With r²SCAN, we obtain for the (0001) surface plane of δ-Al3Pd2 a surface formation energy of 1.60 J m-2.

With r²SCAN, we obtain for the (110) surface of TaVSi (P4/nmm) a surface formation energy of 2.49 J m-2.

Calculations on the (111) surface of ScRh3C (Pm-3m) with r²SCAN yield a surface formation energy of 2.10 J m-2.

Calculations on the (100) surface plane of strontium orthotitanate (No. 14) with r²SCAN yield a surface formation energy of 0.79 J m-2.

Calculations on the (20-21) surface plane of GaMgCe (No. 189) with r²SCAN yield a surface formation energy of 1.08 J m-2.

With r²SCAN, we obtain for the (221) surface plane of cubic Sn3Y a surface formation energy of 0.50 J m-2.

Calculations on the (103) surface plane of Pd2ZrSi2 (No. 139) with r²SCAN yield a surface formation energy of 1.45 J m-2.

Calculations on the (311) surface plane of indium(III) antimonide with r²SCAN yield a surface formation energy of 0.53 J m-2.

With r²SCAN, we obtain for the (111) surface of YCd3 (Fm-3m) a surface formation energy of 1.03 J m-2.

With r²SCAN, we obtain for the (111) surface plane of Ir2RhNb (No. 123) a surface formation energy of 2.72 J m-2.

With r²SCAN, we obtain for the (010) surface plane of beta-barium orthotitanate a surface formation energy of 0.67 J m-2.

Calculations on the (0001) surface plane of β-zirconium nitride chloride with r2SCAN+rVV10 yield a surface formation energy of 0.12 J m-2.

With r²SCAN, we obtain for the (111) surface plane of Co2TiSc (No. 225) a surface formation energy of 2.25 J m-2.

Calculations on the (100) surface plane of TiCa2O4 (No. 227) with r²SCAN yield a surface formation energy of 0.93 J m-2.

With r²SCAN, we obtain for the (010) surface plane of Pd2Ir5P3 (No. 63) a surface formation energy of 1.49 J m-2.

Calculations on the (100) surface of YPd3B (Pm-3m) with r²SCAN (remark: perhaps lowered by a distortion) yield a surface formation energy of 1.30 J m-2.